First-principles data

Fe2ZrO5 (#63), neutral oxygen vacancy (next to 2 Fe and 2 Zr), 48-atom host supercell
functional: r²SCAN
remark: doubtful: the run may have ended in a false, metastable or unconverged electronic or spin state
calculated maximum bandgap in the neighbourhood of the Fermi energy: 0.868 eV
calculated highest occupied to lowest unoccupied eigenvalue gap: 0.000 eV

YPt4Ga2Al (#166)
functional: LAK
density of states within about 0.4 eV of the Fermi energy: 0.248 states/eV per atom

CaPS3, Ge substituting for P in a sheet, 1 in 6
functional: N12-SX
remark: doubtful: the cell's symmetry or starting geometry may have kept it from a lower structure
CBM depth below vacuum: 6.14 eV

MgZrCo2 (Fm-3m)
functional: EAM (force field)
polycrystalline longitudinal elastic wave velocity v_l: 5.642 km s⁻¹
aggregate shear-wave velocity V_S: 2.639 km s⁻¹
Debye temperature derived from elastic moduli: 350.7 K

TiNbSi2As2 (#99), neutral arsenic vacancy (next to 4 As, 4 Nb and 1 Ti), 24-atom cell, μ_i = μ_i(pure element)
functional: PBEsol+SOC
defect formation energy: 3.21 eV

CaZrFe4Si4 (P4/mmm), neutral Si vacancy (4-fold site), 40-atom cell, from the pure elements
functional: HSE06
remark: doubtful: it includes the strain energy of another functional's geometry
defect formation energy: 0.06 eV

YSi2, (10-11)-cut slab, ~8 Å thick, outermost Si replaced by Ge
functional: PBEsol
remark: doubtful
density of states within about 0.2 eV of the Fermi energy: 0.374 states/eV per atom

YMoN3 (C2/c), (001) surface, 5.8 Å film
functional: r²SCAN
calculated smallest valence-to-conduction band gap at the same k-point: 1.765 eV

Fe3Al (#139)
functional: GAM
calculated band gap: 0.00 eV
experiment: Fe3Al (Fm-3m): band gap 0 eV (metallic, no gap)

Pt3SeS5 (#8), nanosheet, 1L
functional: HSE06+D3
remark: doubtful
effective mass of electrons: 0.37 m₀

YCo2BGe, (100)-cut slab, roughly 7 angstroms thick, using the ordered phase's crystallographic axes, outermost cobalt atoms replaced by copper
functional: PBEsol
calculated band gap: 0.00 eV

mitrofanovite Pt3Te4, (11-20) face, 6.0 Å thick film
functional: MS-B86bl
remark: doubtful: it includes the strain energy of another functional's geometry
surface energy per unit area: 0.88 J/m2